Calculated properties

gaseous SiF3(OH), name: trifluoro(hydroxy)silane | binary-encounter-Bethe (BEB) theory on G0W0 levels//ωB97X-D3(BJ) (remark: not checked against measurements) | total electron ionization cross section at 15 eV 0.0420 Å² | total electron ionization cross section at 20 eV 0.873 Å² | total electron ionization cross section at 30 eV 3.17 Å² | total electron ionization cross section at 50 eV 5.72 Å² | total electron ionization cross section at 70 eV 6.81 Å² | total electron ionization cross section at 100 eV 7.30 Å²